{"compound": "amorphous TiO2 with 4.1 OH per nm²", "system": "bis(ethylcyclopentadienyl)ruthenium adsorbed on a full inhibitor layer of ethanol (bound by EtOH + OH* → C2H5O* + H2O; 4.1 per nm²), 1.46 nm² cell, gas at 10 Pa", "method": "transition-state theory on optB88-vdW//r2SCAN+rVV10", "remark": "not checked against measurements; one patch of a glass that a learned potential made; with estimated vibrations", "log10 of the equilibrium fractional coverage by the intact molecule, ignoring reactions (250 °C)": -5.6}
{"compound": "methylated amorphous SiO₂ with 2.8 Si-CH₃/nm² and 1.4 OH/nm² (model of SiOCH)", "system": "MoOF4 adsorbed, cell footprint 1.45 nm², gas pressure set to 10 Pa", "method": "transition-state theory on ωB97M-V//r2SCAN+rVV10", "remark": "not checked against measurements; one patch of a glass that a learned potential made; the slab may have a lower form", "log10 of the equilibrium fractional coverage by the intact molecule, ignoring reactions (250 °C)": -5.2}
{"compound": "amorphous Si₃N₄, surface groups: 4.3 NH₂/nm² + 4.3 NH/nm²", "system": "WCl5 adsorbed, cell footprint 1.16 nm², gas pressure set to 10 Pa", "method": "transition-state theory on rev-vdW-DF2//r2SCAN+rVV10", "remark": "not checked against measurements; includes a surface proton's move; one patch of a glass that a learned potential made; the slab has a lower form", "log10 of the equilibrium fractional coverage by the intact molecule, ignoring reactions (250 °C)": 0.0}
{"compound": "amorphous HfO₂ surface bearing 6.7 OH groups per nm²", "system": "(cyclopentadienyl)tris(dimethylamido)hafnium adsorbed on a full inhibitor layer of acetic acid (bound by AcOH + OH* → C2H3O2* + H2O; 6.7 per nm²), cell footprint 1.19 nm², gas pressure set to 10 Pa", "method": "transition-state theory on rev-vdW-DF2//r2SCAN+rVV10", "remark": "not checked against measurements; one patch of a glass that a learned potential made; with estimated vibrations", "log10 of the equilibrium fractional coverage by the intact molecule, ignoring reactions (250 °C)": -8.4}
{"compound": "W(110) (clean surface)", "system": "tetrakis(dimethylamido)hafnium adsorbed on a full inhibitor layer of pyrrole (bound by pyrrole → C4H4N* + ½ H2; 4.7 per nm²), less one molecule per cell,, cell footprint 1.48 nm², gas pressure set to 10 Pa", "method": "transition-state theory on optB88-vdW//r2SCAN+rVV10", "remark": "not checked against measurements; with estimated vibrations", "log10 of the equilibrium fractional coverage by the intact molecule, ignoring reactions (250 °C)": -3.4}
{"compound": "2×1-reconstructed Si(100) with both atoms of each dimer terminated by one H apiece", "system": "trimethoxy(propyl)silane adsorbed, cell footprint 1.18 nm², gas pressure set to 10 Pa", "method": "transition-state theory on optB88-vdW//r2SCAN+rVV10", "remark": "not checked against measurements", "log10 of the equilibrium fractional coverage by the intact molecule, ignoring reactions (250 °C)": -7.8}
{"compound": "Mo(110) (clean surface)", "system": "MoO2Cl2 adsorbed on a full inhibitor layer of hexanethiol (bound by HexSH → C6H13* + S* + ½ H2; 2.6 per nm²), cell footprint 1.54 nm², gas pressure set to 10 Pa", "method": "transition-state theory on optB88-vdW//r2SCAN+rVV10", "remark": "not checked against measurements; the inhibitors move aside, over an unknown barrier; with estimated vibrations", "log10 of the equilibrium fractional coverage by the intact molecule, ignoring reactions (400 °C)": 0.0}
{"compound": "clean TiN(100)", "system": "MoCl5 adsorbed on a full inhibitor layer of 1,3-dimethylimidazol-2-ylidene (bound by IMe → C5H7N2* + ½ H2; 3.4 per nm²), less one molecule per cell,, cell footprint 1.78 nm², gas pressure set to 10 Pa", "method": "transition-state theory on optB88-vdW//r2SCAN+rVV10", "remark": "not checked against measurements; its electronic state is in doubt; with estimated vibrations", "log10 of the equilibrium fractional coverage by the intact molecule, ignoring reactions (400 °C)": 0.0}
{"compound": "Cu₂O(100) with 5.6 bridging OH/nm² (model of native copper oxide)", "system": "tricarbonyl(trimethylenemethane)ruthenium adsorbed, cell footprint 1.43 nm², gas pressure set to 10 Pa", "method": "transition-state theory on rev-vdW-DF2//r2SCAN+rVV10", "remark": "not checked against measurements", "log10 of the equilibrium fractional coverage by the intact molecule, ignoring reactions (250 °C)": -8.4}
{"compound": "Cu(111) (clean surface)", "system": "benzaldehyde adsorbed, cell footprint 0.88 nm², gas pressure set to 10 Pa", "method": "transition-state theory on rev-vdW-DF2//r2SCAN+rVV10", "remark": "this method missed its lab check on desorption", "log10 of the equilibrium fractional coverage by the intact molecule, ignoring reactions (250 °C)": -9.3}
{"compound": "amorphous WO₃ with an OH density of 4.1 nm⁻², as a model of native W oxide", "system": "tricarbonyl(trimethylenemethane)ruthenium adsorbed on a full inhibitor layer of (dimethylamino)trimethylsilane (bound by SiMe3(NMe2) + H* → SiC3H9* + C2H7N; 2.7 per nm²), less one molecule per cell,, cell footprint 1.46 nm², gas pressure set to 10 Pa", "method": "transition-state theory on optB88-vdW//r2SCAN+rVV10", "remark": "not checked against measurements; one patch of a glass that a learned potential made; with estimated vibrations", "log10 of the equilibrium fractional coverage by the intact molecule, ignoring reactions (250 °C)": -5.4}
{"compound": "amorphous Al₂O₃ surface bearing 7.2 OH groups per nm²", "system": "MoO2Cl2 adsorbed on a full inhibitor layer of hexanethiol (bound by HexSH + OH* → C6H13S* + H2O; 4.5 per nm²), cell footprint 1.11 nm², gas pressure set to 10 Pa", "method": "transition-state theory on r2SCAN+rVV10", "remark": "not checked against measurements; one patch of a glass that a learned potential made; the slab has a lower form; with estimated vibrations", "log10 of the equilibrium fractional coverage by the intact molecule, ignoring reactions (400 °C)": -10.3}
{"compound": "Ru(0001) (clean surface)", "system": "tetrakis(dimethylamido)hafnium adsorbed on a full inhibitor layer of HCOOH (bound by HCOOH → CHO2* + ½ H2; 7.6 per nm²), less one molecule per cell,, cell footprint 1.57 nm², gas pressure set to 10 Pa", "method": "transition-state theory on rev-vdW-DF2//r2SCAN+rVV10", "remark": "not checked against measurements; with estimated vibrations", "log10 of the equilibrium fractional coverage by the intact molecule, ignoring reactions (250 °C)": -8.6}
{"compound": "hydroxylated m-ZrO₂(1̄11) with 4.5 bridging OH/nm²", "system": "tricarbonyl(trimethylenemethane)ruthenium adsorbed on a full inhibitor layer of (dimethylamino)trimethylsilane (bound by SiMe3(NMe2) + H* → SiC3H9* + C2H7N; 3.0 per nm²), cell footprint 1.33 nm², gas pressure set to 10 Pa", "method": "transition-state theory on r2SCAN+rVV10", "remark": "not checked against measurements; with estimated vibrations", "log10 of the equilibrium fractional coverage by the intact molecule, ignoring reactions (250 °C)": -10.1}
{"compound": "disordered RuO₂ layer on Ru(0001), with 3.8 OH per nm² (a model of ruthenium's native oxide)", "system": "RuO4 adsorbed, cell footprint 1.57 nm², gas pressure set to 10 Pa", "method": "transition-state theory on optB88-vdW//r2SCAN+rVV10", "remark": "not checked against measurements; a structure isn't fully relaxed; includes a rearrangement of the surface; its electronic state is in doubt; one patch of a glass that a learned potential made", "log10 of the equilibrium fractional coverage by the intact molecule, ignoring reactions (250 °C)": 0.0}